Computed values

Formula, Symmetry, System, Functional, Remark, Result
H₂Xe, I4/mmm, -, HSE, -, calculated band-gap energy 8.40 eV
ZrHf₂N₄, Fd3̄m, (100) surface, r²SCAN, -, specific surface energy 1.33 J/m²
orthorhombic LiTiO₅P, -, -, r2SCAN+rVV10, -, ΔH_f -2.88 eV/atom
ThBiNSe₂, P4/nmm, "temperature: 600, bands: hse06, carriers: electrons, doping: 19", phonons at Γ and the response to a field (r2SCAN+rVV10), -, ħω_po 21 meV
Mg4P6N12Te, I-43m, (110) surface, r²SCAN, -, specific surface energy 1.94 J/m²
Be₂W₂C₃, P6₃/mmc, temperature: 300, Boltzmann equation in the hybrid HSE06, "without scattering by electrons; metallic, and in good metals electrons carry most of the heat; the lattice part leaves out scattering by electrons, so may be too high", "direction-averaged lattice thermal conductivity κ_lat at 300 K from the HSE06 phonon BTE 105.65 W/(m K); κ_L along the lowest-κ direction at 300 K (HSE06, BTE) 41.33 W/(m K); HSE06 Boltzmann-transport lattice thermal conductivity anisotropy (highest/lowest direction) at 300 K 3.33"
Mo₂V₂O₁₁, R3̄m, -, HSE, -, calculated minimum vertical gap between the valence and conduction bands 1.76 eV
CoNaGeO₄, P2₁/m, -, r²SCAN, -, average volume per atom 11.1 Å3/atom
Cu4Ge2HI4Br, P3m1, -, r2SCAN with independent particles and HSE06's gap, -, polarization-dependent absorption edge shift 1.08 eV; ion-clamped dielectric constant within the independent-particle approximation (IPA) 6.02; photovoltaic efficiency limit for an absorber thickness of 500 nm 16.7 %; α at λ = 589 nm 4.60 per μm
Na2LiMgB6C6, Cm, -, r²SCAN, -, average volume per atom 9.7 Å3/atom
TiPbBa₂O₆, Pmc2₁, -, HSE, -, calculated band-gap energy 1.84 eV
Ag₂SiTe₃, Cmc2₁, temperature: 300, "derived from AMSET without the carriers' screening of phonons (r2SCAN's bands fitted to HSE06's, with spin-orbit coupling), and from the phonons' Boltzmann equation (r2SCAN+rVV10)", -, "figure of merit zT at 600 K and optimal hole doping, with κ_l scaled from its 300 K value 1.40"